Calculated properties

compound, space group, system, theory, remark, result
the reaction MoF5* → MoF4* + F* on Mo(110) precovered with 10.7 Si per nm², -, 1.12 nm² cell, r2SCAN+rVV10//rev-vdW-DF2, the same calculation in rev-vdW-DF2 missed its lab check on clean surfaces' barriers; a ligand has nearly left the adsorbed molecule, "intrinsic activation energy of the surface step, from the adsorbed reactant 0.07 eV"
cubic AuAl2 (purple plague), "Fm-3m, #225", "one S atom captured by the Au monovacancy, S next to 8 Al, including the vacancy's formation, S taken from S2 gas, removed Au referred to the pure element", r2SCAN+rVV10 on rescaled r2SCAN geometries, not checked against measurements, heat of solution without zero-point correction 0.55 eV; solution energy E_sol with r²SCAN ZPE 0.54 eV
OsAl, Pm-3m, "Co migration by the vacancy mechanism, on Al's site, paired with a vacancy of Al, rich limits set by the pure elements or spontaneous vacancies, ignoring other compounds", r2SCAN, this method missed its lab check; an upper bound; diffusion in real samples may be far faster, "activation energy of diffusion with equilibrium vacancies, Os-rich 6.11 eV; activation energy of diffusion with equilibrium vacancies, Al-rich 6.99 eV"
amorphous indium-zinc oxide (5:1 In:Zn), -, "In atom (bonded to 5 O; 2.83 Å from the defect) at an O vacancy holding one H (charge +1; as H on metal; the missing O was bonded to 3 In; nearest metals In at 1.9 Å, In at 2.0 Å, In at 2.1 Å, Zn at 3.5 Å and In at 3.5 Å)", r2SCAN, "such values missed their lab check, which had only other elements; a learned potential made the glass", ¹¹⁵In quadrupole coupling C_Q (eQV_zz/h) -187 MHz; EFG asymmetry parameter η 0.12
c-boron nitride, -, "S_N-v_B complex, charge -1, spin 1/2, about C3v symmetry", HSE06, -, total spin population on the B atoms 0.06 electrons; total spin population on the N atoms 0.61 electrons; total spin population on the S atoms 0.33 electrons
homogeneous gas-phase protolytic reaction between W(OH)Cl5 and H2O producing W(OH)2Cl4 and HCl, -, -, PBE0-D3(BJ)//ωB97X-D3(BJ), the same calculation in ωB97M-V missed its lab check on activation energies, "Δ‡H at 298 K (singlet PES, referenced to separated reactants) 62.9 kJ mol⁻¹"
single Nb atom on freestanding 1H-MoSe2 monolayer with one Se vacancy in the top Se layer, -, "where it lands from above, in a periodic sheet of 80 atoms", r2SCAN+rVV10, -, HOMO energy referenced to vacuum at the atom-bearing face -4.52 eV; ε_LUMO relative to E_vac on the atom's side -3.88 eV
HfZrO4, Pc, "C on O's site next to F on O's site, polar orthorhombic phase, Hf and Zr in alternate (001) planes, charge 0, spin 1/2, on the O site with 1 Hf and 2 Zr at a mean 2.11 Å and the O site with 2 Hf and 2 Zr at a mean 2.19 Å, about C1 symmetry, nucleus: Zr with 6 O at 2.04 to 2.32 Å and 1 C at 2.22 Å, 2.22 Å from the atom with the most spin", DD-PBE0 on HSE06 geometries, this charge is never the stable one; the isotropic part lacks core polarization, ⁹¹Zr dipolar hyperfine term T (A∥ = a_iso + 2T) -7.80 MHz
β-Si3N4(0001) with 6.0 NH2 and 6.0 NH per nm², -, "C atom (in a molecule with no bond to the surface; bonded to 2 H, N and C; one of 8 alike) of intact adsorbed Hf(NEt2)4, coverage 0.67 per nm²", PBEsol ΔSCF on r2SCAN+rVV10 geometries, "its lab check passed, but had no case like this", "C 1s core ionization energy (relative to the vacuum level of the surface with no adsorbate, calibrated using one experimental peak) 289.68 eV"
GaP (gallium phosphide), -, "Zn_Ga-Zn_Ga complex, charge -1, spin 1/2, about C2v symmetry, nucleus: Zn with 4 P at 2.35 to 2.39 Å, part of the defect, 2.39 Å from the atom with the most spin, mean of 2 alike", DD-PBE0 on HSE06 geometries, probably depends on the cell's size; the isotropic part lacks core polarization, isotropic hyperfine coupling constant of ⁶⁷Zn -10.8 MHz; ⁶⁷Zn dipolar hyperfine coupling T (A∥ = a_iso + 2T) 3.13 MHz
SnF4(001) slab, -, "reaction Sn* + 4 F* + 2 H2O(g) → Sn vacancy + SnF2(OH)2(g) + 2 HF(g) at a top Sn atom (originally bonded to 6 F), 1.65 nm² cell", r2SCAN+rVV10, this method missed its lab check on which materials etch, overall reaction energy per removed atom 5.03 eV
"aqueous F⁻-assisted H2O2 oxidation of the Si-H bond of SiH2(GeH3)-H, a cluster model for SiGe", -, "3 further explicit waters, etchant at 1 mol/L, its parts already together, multistep oxidation", r2SCAN-D4/SMD//B3LYP-D4, this method missed its lab check; the change with temperature is unreliable, log10 of the pseudo-first-order Eyring rate constant per bond in s⁻¹ at 80 °C and 1 mol/L preassociated etchant 0.0
MgZnO2 (Pmc21) with 6.25% of the Zn sites occupied by Ce (1.3×10²¹ cm⁻³), -, "ordered alloy, periodic array of neutral dopants, at the undoped r2SCAN lattice, no spin-orbit coupling", r2SCAN, "not checked against measurements; dopant states pin the Fermi level, so the carrier count is an estimate", mean energy of the lowest majority-spin Ce f level in the conduction band (above the valence band edge) 3.33 eV; bottom of the lowest majority-spin Ce f level in the conduction band (above the valence band edge) 3.29 eV; top of the lowest majority-spin Ce f level in the conduction band (above the valence band edge) 3.41 eV; filling of the lowest majority-spin Ce f level in the conduction band 100 %; share on Ce of the lowest majority-spin Ce f level in the conduction band 88 %
α-Al2O3(0001) hydroxylated to 15.3 bridging OH/nm², -, "reaction O-H* + (O)2Zr(C5H5)(NMe2)* → (O)3Zr(C5H5)* + HNMe2 (later ligand exchange; following O-H* + ZrCp(NMe2)3 → O-Zr(C5H5)(NMe2)2* + HNMe2 and then O-H* + O-Zr(C5H5)(NMe2)2* → (O)2Zr(C5H5)(NMe2)* + HNMe2; the grafted Zr is bonded to three O of the surface), 1.37 nm² cell", r2SCAN+rVV10, the proton has already passed before the step; the starting fragment isn't quite the equation's, "E_HOMO (slab, vs. vacuum, before reaction) -5.46 eV; energy of the slab's lowest unoccupied state relative to the vacuum level before reaction -1.00 eV; vacuum-referenced highest occupied level of the reacted slab once any volatile product has desorbed -5.85 eV; E_LUMO of the reacted slab vs. vacuum (any gas-phase product removed) -1.38 eV"
amorphous In-Ga-Zn oxide (In:Ga:Zn = 2:1:2), -, "Zn atom (bonded to 4 O and 1 H; to 5 O without the defect; 1.67 Å from the defect) at an O vacancy holding one H (charge -1; as H on metal; the missing O was bonded to 1 Ga and 3 Zn; nearest metals Zn at 1.7 Å, Ga at 2.1 Å, Zn at 2.5 Å, Zn at 2.8 Å and In at 2.8 Å)", HSE06 on r2SCAN geometries, "such values missed their lab check; a learned potential made the glass; it may ionize in a larger cell; metals trap two of the electrons, and in HSE06 such forms are almost never as stable as charge +1", ⁶⁷Zn quadrupole coupling constant (C_Q) 25.6 MHz
As_Ga near the HfO2/GaAs(110) interface, -, "1.1 Å into the GaAs from interface 2, the lower (110) face of GaAs against HfO2, at a site bonded to 3 As + 1 O", HSE06, one site in one model; shallow levels aren't counted; includes a wider rearrangement of the stack; the defect moves or rebonds away from this site, energetically favoured charge state with E_F at the top of the GaAs valence band 2 e; stable charge state at the CBM of GaAs -2 e
the reaction ScCp2Cl(g) + 8/3 SiH3Cl(g) → ScSi(s) + 1/6 SiCl4(g) + 2 CpH(g) + 3/2 SiCl2(g) + 3 H2(g), -, -, CCSD(T) with measured sublimation enthalpies and rev-vdW-DF2's formation energy of the solid, -, "change in enthalpy on reaction, ΔH, at 298 K 4.08 eV"
the reaction Zn(C2H5)F* → ZnF* + C2H5* on Pt(111), -, -, r2SCAN+rVV10//rev-vdW-DF2, this method puts whole depositions too far uphill, ΔE_rxn (species adsorbed separately) -1.24 eV
gas-phase oxidative addition Ru(PhEt) + CH4 → RuH(PhEt)(CH3), -, PhEt: ethylbenzene, ωB97X-D3(BJ), -, internuclear distance of the reacting C–H bond in the second reactant 1.10 Å; BO_Mayer(C–H) of the reacting bond in reactant 2 1.00; Hirshfeld atomic charge q(C) in the second reactant -0.17 e
exchange reaction AlH2(C2H5)(g) + SiH4(g) → AlH3(g) + SiH3CH2CH3(g), -, -, transition-state theory with Eckart tunneling on ωB97M-V//ωB97X-D3(BJ), not checked against measurements, log10(k_∞/cm³ molecule⁻¹ s⁻¹) at 100 °C -26.8; log10(k_∞/cm³ molecule⁻¹ s⁻¹) at 200 °C -24.1; log10(k_∞/cm³ molecule⁻¹ s⁻¹) at 300 °C -22.2; log10(k_∞/cm³ molecule⁻¹ s⁻¹) at 400 °C -20.9
4H-silicon carbide, "P63mc, #186", "F_C-Sc_Si complex, 4H polytype, charge 0, on the C site with 4 Si at 1.89 Å and the Si site with 4 C at 1.89 to 1.90 Å, atom: Sc with 1 F at 2.01 Å and 3 C at 2.11 to 2.12 Å, part of the defect", r2SCAN ΔSCF, "such values missed their lab check, which had only other elements", Sc 2p XPS chemical shift vs. Sc on the Si site (q = -1) 1.03 eV; initial-state Sc 2p binding-energy shift with respect to the Sc_Si defect with charge -1 1.14 eV; core-hole screening contribution to the Sc 2p binding-energy shift with respect to substitutional Sc_Si with charge -1 -0.11 eV
H-terminated Si(110) (one H per top Si atom) with 2.4 H per nm² replaced by I, -, 1.25 nm² cell, RPBE//r2SCAN+rVV10, r2SCAN+rVV10 missed its lab check on level shifts, "vacuum-level shift ΔE_vac from the unmodified surface, with the slab-interior potential as reference 0.37 eV"
gas-phase dissociative ionization e⁻ + Sc(iPr)Cl2 → Sc(iPr)Cl + Cl⁺ + 2 e⁻, -, -, CCSD(T)//ωB97X-D3(BJ), not checked against measurements, reaction threshold energy from thermochemistry at 0 K 18.34 eV
monoclinic hafnium oxide, -, "Lu_Hf-Li_i complex, charge +1, spin 1/2, about C1 symmetry, nucleus: O with 3 Hf at 2.04 to 2.17 Å, 2.72 Å from the atom with the most spin", DD-PBE0 on HSE06 geometries, -, ¹⁷O isotropic hyperfine coupling constant -11.1 MHz; anisotropic ¹⁷O hyperfine coupling constant b (A∥ = a + 2b) -12.6 MHz; ¹⁷O C_Q -1.39 MHz; local spin population from Voronoi analysis 0.073 electrons